Calculated properties

According to HSE06 on r2SCAN geometries, an In atom (bonded to 6 O at 2.04 to 2.39 Å) in amorphous In-Ga-O with In:Ga = 1:1 (quenched structure 7, no defects) (remark: such values missed their lab check, which had only other elements; a learned potential made the glass) has a C_Q(¹¹⁵In) of 272 MHz.
At the RPBE//r2SCAN+rVV10 level, the reaction N(surface) + 2 H2O(g) → 2 O(surface) + NH3(g) + 1/2 H2(g) on initially bare ZrN(100), after replacing 2.4 N per nm² by 2 O each (0.84 nm² cell) (remark: not checked against measurements; a rebuilt layer, which a real surface needn't reach) shows an avg. reaction energy, zero to current coverage of -1.59 eV and a mean reaction energy between 1.2 nm⁻² and this coverage of -1.92 eV.
According to r2SCAN+rVV10, the reaction Si-H* + GaEt3 → Si-Et* + GaHEt2 (ligand's swap with surface hydrogen) on Si(100)-(2×1), with one H on each dimer atom (1.18 nm² cell) (remark: its k-points omit Γ, so the gap may be too wide) has a calculated thin-slab band gap including surface states before the reaction of 1.69 eV, a calculated transition-state bandgap of the thin slab with surface states included of 1.64 eV and a calculated E_LUMO − E_HOMO of the thin slab after the step (surface states counted, any volatile product removed) of 1.68 eV.
At the RPBE on r2SCAN geometries level, Ir_Zr in ZrSi2 in Cmcm (Δμi ≤ 0 and vacancy E_f ≥ 0 as the only bounds on the rich limits, no limits from other compounds) (remark: not checked against measurements) shows a heat of solution of bulk iridium at the Zr-rich limit of 2.10 eV and a heat of solution of bulk iridium at the Si-rich limit of 0.44 eV.
According to r2SCAN+rVV10, Mo_2 supported on adsorbate-free hexagonal-phase La2O3(0001) (most stable isomer lying flat on the surface) has a min. d(Mo–Mo), intracluster of 2.01 angstrom, a d_min to surface O of 2.11 angstrom, a Q_Bader of the cluster of 0.33 e, a net Hirshfeld spin moment of the cluster of 0.0 Bohr magnetons and an adhesion energy of the cluster to the support, without cluster relaxation energy (positive = attractive) of 2.31 eV.
According to r2SCAN on r2SCAN+rVV10 geometries, a surface Hf atom (bonded to 6 O, and to O of the adsorbate; 1.1 Å below the adsorbate-free surface's top heavy atom) beside adsorbed atomic O on (001)-oriented monoclinic HfO2 after surface hydroxylation (7.6 × 10¹⁴ OH/cm² in bridging sites) (surface coverage 0.95 nm⁻²) has an initial-state Bader charge of Hf (no core hole) of 2.64 e and a Bader charge on Hf in the core-hole state, including the charge of the hole of 2.79 e.
According to r2SCAN+rVV10, NO on Ge(100)-(2×1) where every dimer carries one OH on one atom and one H on the other, the OH always on the same side of the row (non-dissociative adsorption, θ = 0.78 nm⁻²) (remark: not checked against measurements; at best metastable, as a reacted form is lower in r2SCAN+rVV10) has an adsorption energy E_ads (negative = exothermic) of -0.26 eV.
According to r2SCAN, an O atom (bonded to 1 In and 2 Ga at 1.84 to 2.11 Å) in amorphous In-Ga oxide (In:Ga = 1:5) (defect-free, quenched sample 5) (remark: such values missed their lab check; a learned potential made the glass) has a ¹⁷O quadrupole coupling C_Q (eQV_zz/h) of 4.13 MHz and an electric-field-gradient (EFG) asymmetry η of 0.89.
At the PBEsol level, Mg on Ca's site next to a vacancy of Ca in CaF2 in Fm-3m (in the lowest form on its migration path) (remark: not checked against measurements) shows a defect relaxation volume in charge state -2 at EF = E_VBM of 9.4 Å³ and a defect relaxation volume in charge state -2 at EF = E_CBM of -12.3 Å³.
At the optB88-vdW//rev-vdW-DF2 level, HCOOH adsorbed on Ir(111) precovered with 1.9 acac per nm² (1.61 nm² cell, acac: acetylacetonate) (remark: the same calculation in rev-vdW-DF2 missed its lab check on clean surfaces; the clean surface's cell may differ in width) shows a ΔΔE_ads vs. clean surface (positive = weaker binding) of -0.07 eV.
According to r2SCAN, an O atom (bonded to 1 Ga and 2 Zn; 3.33 Å from the defect) at an O vacancy (charge 0; the missing O was bonded to 3 Ga; nearest metals Ga at 1.5 Å, Ga at 1.9 Å, Ga at 2.1 Å, Zn at 3.2 Å and Zn at 3.6 Å) in amorphous Ga-Zn oxide (Ga:Zn = 1:1) (remark: not checked against measurements; a learned potential made the glass; includes a lasting rearrangement of the glass; with the core hole its sign may differ) has an initial-state chemical shift of the O 1s binding energy from its mean in the defect-free film of -0.45 eV and an initial-state oxygen 1s core-electron binding energy minus that of the same atom without the defect of -0.07 eV.
According to r2SCAN ΔSCF on HSE06 geometries, an O atom (bonded to 1 Zr at 2.05 Å, 2 Hf at 2.08 to 2.20 Å and 1 La at 2.73 Å; bonded to the added La; 2.8 Å into the orthorhombic Hf0.5Zr0.5O2 from the interface) at an O vacancy with 2 La in place of Zr and Hf beside it (charge 0; 0.8 Å into the orthorhombic Hf0.5Zr0.5O2 from the interface) in a stack of Hf0.5Zr0.5O2 (orthorhombic, (100) orientation) on SiO2 (amorphous) (remark: atoms' shifts narrowly missed their lab check; one small model of the interface; the alloy is an ordered stand-in) has a ΔEB(O 1s) relative to the same atom in the defect-free system of -0.47 eV.
At the HSE06 level, the Zn_Ga–Li_i complex in β-Ga2O3 (charge +1, spin 1/2, on the Ga site with 4 O at a mean 1.84 Å, about C1 symmetry, nucleus: Ga with 4 O at 1.82 to 1.89 Å, 3.24 Å from the atom with the most spin) (remark: the isotropic part lacks core polarization) shows a ⁶⁹Ga isotropic hyperfine coupling of -35.3 MHz and a dipolar hyperfine coupling T(⁶⁹Ga) (A∥ = A_iso + 2T) of -0.51 MHz.
At the r2SCAN on HSE06 geometries level, N on O's site next to interstitial H in α-quartz GeO2 in P3121 (charge +1, spin 1/2, about C1 symmetry, nucleus: O with 2 Ge at 1.74 to 1.75 Å, 3.27 Å from the atom with the most spin) shows a CQ(¹⁷O) of -7.03 MHz and a local spin population from Voronoi analysis of 0.011 electrons.
According to HSE06-D3(BJ) on r2SCAN+rVV10 geometries, a bilayer of GaSe-type Ga2SeTe (Se-Ga-Ga-Te from the bottom) on SnSe2 in AbC CbbC stacking (sites lettered from the bottom, anions in capitals, strained to a common lattice) (remark: not checked against measurements) has a Δφ (electrostatic potential in vacuum, above minus below) of 365.5 mV.
According to r2SCAN, Ag migration by the vacancy mechanism in IrO2 in P42/mnm (on Ir's site, paired with a vacancy of Ir) (remark: not checked against measurements; a structure wasn't relaxed in its final electronic state) has a binding energy of the solute–vacancy pair (positive values mean binding) of 0.09 eV.
According to CCSD(T)//ωB97X-D3(BJ), dissociative electron attachment to gas-phase HfCl4(PH3) yielding HfCl3(PH3)⁻ + Cl (remark: not checked against measurements; a ground state's spin is unsure) has a 0 K thermochemical threshold energy of 4.06 eV.
At the optB88-vdW//rev-vdW-DF2 level, the reaction H2* → 2 H* on Si-terminated NiSi2(111) precovered with 7.8 H per nm² (surface cell area 1.15 nm²) (remark: not checked against measurements) shows a reaction energy with each species adsorbed separately of 0.32 eV.
According to TASK, a near-interface V_Si at the polar faces of 4H-SiC under nitrided SiO2 (3.8 Å into the 4H-SiC from interface 2, the C face, (000-1), of 4H-SiC against nitrided SiO2, at a site bonded to 4 C) (remark: one site in one model; the defect moves or rebonds away from this site; the same calculation in HSE06 missed its lab check) has a U_eff (q = -1) of 1.14 eV.
According to ωB97M-V//ωB97X-D3(BJ), the gas-phase dissociation ScH(OiPr)2⁺ (rearranged) → ScH(OiPr) + OiPr⁺ (rearranged) (remark: not checked against measurements) has a dissociation energy (T = 0 K) of 3.34 eV.
According to harmonic transition-state theory on r2SCAN+rVV10//rev-vdW-DF2, SiBr3CH3(ads) → SiBr3(ads) + CH3(ads) on Mo/Si-terminated t-MoSi2(110) (remark: the same calculation in rev-vdW-DF2 missed its lab check on barriers) has a 200 °C forward rate constant, log10(k/s⁻¹) of -5.6, a 300 °C forward rate constant, log10(k/s⁻¹) of -2.3, a 400 °C forward rate constant, log10(k/s⁻¹) of 0.1, a 300 °C reverse rate constant per site at unit coverages, log10(k/s⁻¹) of 2.2 and a log10 γ at 300 °C, γ = reaction probability per gas-surface collision of -0.8.
At the HSE06 level, interstitial Ag in alpha-TeO2 in P41212 (remark: a lower state may be missing; less sure for a partly filled d or f shell; the host's gap may be too narrow; this method missed its lab check) shows a (2+/+) level relative to the valence band maximum of 0.52 eV, a (2+/+) level's depth below the conduction band minimum of 3.67 eV, a (+/−) level relative to the valence band maximum of 2.63 eV and a (+/−) level's depth below the conduction band minimum of 1.57 eV.
According to rev-vdW-DF2, H adatom on Al/Co-terminated CoAl(110) pre-dosed with N(CH3)2 at 3.3 nm⁻² (surface cell area 0.91 nm²) has a Bader net charge Q_ads of -0.43 e, a work function change upon adsorption, ΔΦ of -0.01 eV and a harmonic ν_max of the adsorbate of 1138 cm⁻¹.
At the r2SCAN level, Ga at the (11-21)[1-100] symmetric tilt grain boundary in hcp Ru (one solute atom per 0.84 nm²) (remark: only its sign was checked against measurements; the host has moments that may be an artifact) shows a Rice-Wang change in work of separation per solute atom, solute left in its as-cleaved position (negative if embrittling) of -1.38 eV and a ΔW_sep (solute at its as-cleaved surface site) of -0.26 J/m2.